Computed values

Q: What does DFT-HSE06 give for Cu2Mn3O8 (C2/m)?
A: The calculated band gap is 2.53 eV.

Task: estimate the r2SCAN+U+rVV10 result for antipovite (Cu5O2(PO4)2).
Answer: density 4.89 g/cm³ and energy above competing phases 13 meV/atom

Q: What does PBEsol+DMFT at 600 K, paramagnetic give for CaMoO3 (Pnma)?
A: The largest instantaneous local moment along one axis by DMFT is 1.97 μB, the paramagnet's largest lasting local moment along one axis by DMFT is 1.15 μB and the gap of the paramagnet by DMFT is 0.0 eV.

Q: What does DFT-r2SCAN give for the (0001) surface of Zr2CoCuSn2 (P3m1)?
A: The surface energy is 1.66 J/m².